| Formula | Space group | Case | Theory | Remark | Result |
|---|---|---|---|---|---|
| MnFeCo6 | Fm-3m | on the lattice of MnFePd6 | DFT (PBE) | - | total magnetic moment per atom 2.2 μB/atom |
| Ba2ZrPbO6 | P4/mmm | - | SevenNet-l3i5 (machine-learned potential) | without LO-TO splitting | maximum zone-center phonon frequency (no LO-TO splitting) 641 1/cm |